DFT results

DFT (r2SCAN) run on cubic In3SeS3(210) surface in No. 217 finished: work function φ = 4.58 eV
DFT (r2SCAN) run on tetragonal Mg5Ga3(321) surface in No. 140 finished: work function φ = 3.88 eV
DFT (PBEsol) run on hexagonal RhSn(10-10) surface in No. 189 finished: work function φ = 4.29 eV
DFT (r2SCAN) run on CaSc3O4 in R-3m, (0001) surface finished: work function φ = 3.55 eV
DFT (r2SCAN) run on Li2NiSi in P42/mmc, (112) surface, no spin finished: work function φ = 3.20 eV
DFT (r2SCAN) run on orthorhombic LiGa2(311) surface in No. 65 finished: work function φ = 3.95 eV
DFT (r2SCAN) run on monoclinic NiPt3Si4(10-2) surface in No. 11, without spin polarization finished: work function φ = 4.98 eV
DFT (r2SCAN) run on hexagonal YVB4(10-13) surface in No. 191 finished: work function φ = 3.14 eV
DFT (r2SCAN) run on Dy2LuPbB in P4/mmm, (101) surface finished: work function φ = 2.43 eV
DFT (r2SCAN) run on cubic Ca3BeO(211) surface in No. 221 finished: work function φ = 2.76 eV
DFT (PBEsol) run on cubic Li2AgAu(111) surface in No. 225 finished: work function φ = 3.55 eV
r2SCAN+rVV10 run on Sc2BiTe in Pbcm, (010) surface finished: work function φ = 4.18 eV